At the r²SCAN+rVV10 level, the reaction Al(CH3)3(g) → Al(CH3)2* + CH3* (dissociative adsorption) at the two atoms of one dimer (bare Si and bare Si) on otherwise H-covered Si(001)-2×1 (2.36 nm² cell) (remark: its k-points omit Γ, so the gap may be too wide) shows an E_HOMO − E_vac of the slab before the reaction step of -5.15 eV and a position of the initial slab's lowest empty electronic state relative to E_vac of -3.98 eV.
According to r²SCAN+rVV10, the reaction O-SiH2I* + H → O-SiHI* + H2 (hydrogen abstraction by a radical; following O-H* + SiH2I2 → O-SiH2I* + HI; the grafted Si is bonded to one O of the surface) on α-cristobalite SiO2(101) with 4.9 single silanols per nm² (1.63 nm² cell) has an E_HOMO − E_vac of the slab before the reaction step of -7.12 eV, a position of the initial slab's lowest empty electronic state relative to E_vac of -1.46 eV, an energy of the slab's highest occupied state with respect to vacuum after reaction and desorption of any gaseous byproduct of -5.69 eV and a slab LUMO energy relative to vacuum after the reaction step (any gaseous product removed) of -3.44 eV.